Computed values

At the r2SCAN+rVV10 shifted to the HSE06 gap level, Al$_{2}$Se$_{4}$Zn [Pm] shows a computed onset above band gap of 1.07 eV, an onset of direct absorption at 10 per μm of 4.09 eV, a direct absorption at 589 nm of 0.00 per μm and an efficiency of an ideal solar cell 0.5 μm thick by direct absorption of 4.9 %.

At the r2SCAN+rVV10 shifted to the HSE06 gap level, S$_{3}$Sb$_{2}$ [R$\bar{3}$m] shows a computed onset above band gap of 0.38 eV, an onset of direct absorption at 10 per μm of 1.69 eV, a direct absorption at 589 nm of 31 per μm and an efficiency of an ideal solar cell 0.5 μm thick by direct absorption of 20.4 %.

According to r2SCAN+rVV10 shifted to the HSE06 gap, C$_{8}$H$_{7}$Cl$_{2}$N$_{3}$S [P$\bar{1}$] has a computed onset above band gap of 0.35 eV, an onset of direct absorption at 10 per μm of 3.38 eV, a direct absorption at 589 nm of 0.00 per μm and an efficiency of an ideal solar cell 0.5 μm thick by direct absorption of 2.7 %.

At the r2SCAN shifted to the HSE06 gap level, O$_{2}$Ta [P2$_{1}$/c] shows a computed onset above band gap of 0.45 eV, an onset of direct absorption at 10 per μm of 1.66 eV, a direct absorption at 589 nm of 35 per μm and an efficiency of an ideal solar cell 0.5 μm thick by direct absorption of 19.3 %.